{"compound": "bare C54-TiSi2(001)", "system": "surface Ti atom (bonded to 8 Si, and to I of the adsorbate; level with the adsorbate-free surface's top heavy atom; one of 2 alike) beside intact adsorbed SiH2I2, coverage 0.64 per nm²", "method": "r2SCAN+rVV10", "remark": "the thin slab distorts; the surface is metastable, as it has a lower form; at best metastable, as a reacted form is lower", "shortest Ti–Si bond [Å]": 2.55, "maximum bond distance r_max(Ti–Si) [Å]": 2.88, "length of the Ti-I bond to the adsorbed species [Å]": 2.91}